compound & space group & case & functional & result \\
\hline
wurtzite GaN & P63mc & Cd on Ga's site next to Mn on Ga's site, charge 0, spin 3/2, about Cs symmetry, nucleus: Ga with 4 N at 1.89 to 2.01 Å, 3.24 Å from the atom with the most spin, mean of 2 alike & HSE & CQ(⁶⁹Ga) 17.6 MHz; quadrupole asymmetry parameter 0.63; spin density integrated over the atom's Voronoi cell 0.010 electrons; net s-electron spin within the atom's projector augmented-wave sphere 0.004 electrons; site-projected net spin of p character (PAW sphere) 0.007 electrons \\
monoclinic Ga₂O₃ & - & Ca replacing Ga, charge +1, spin 1, on the Ga site with 6 O at a mean 2.00 Å, about C1 symmetry, nucleus: Ga with 4 O at 1.81 to 1.91 Å, 1.91 Å from the atom with the most spin & PBEsol on HSE06 geometries & CQ(⁶⁹Ga) 28.9 MHz; spin density integrated over the atom's Voronoi cell -0.003 electrons \\